Simulation summary

formula, symmetry, system, functional, result
sillimanite (Al2SiO5), -, "As_O center (next to 1 Si), on 1 of 20 sublattice sites", r²SCAN+D3(BJ)-ATM, M_tot per cell 1 μB; highest spin moment of any atom 0.345 μB
trigonal Ca2Al2Se5, No. 164, "In_Al center, on 1 of 8 sublattice sites", DD-r²SCANH, calculated largest energy gap near the Fermi level 2.117 eV; calculated occupied-unoccupied gap 2.117 eV
tetragonal TiV5Sn2, No. 115, "Al_Sn center, on 1 of 8 sublattice sites", r²SCAN+SOC, density of states N(E) averaged over approximately EF ± 0.4 eV 1.270 states/eV per atom
(11-20) trigonal SrLaPt2P2 surface, No. 164, 4.1 Å thin film, r²SCAN, surface energy 1.13 J/m^2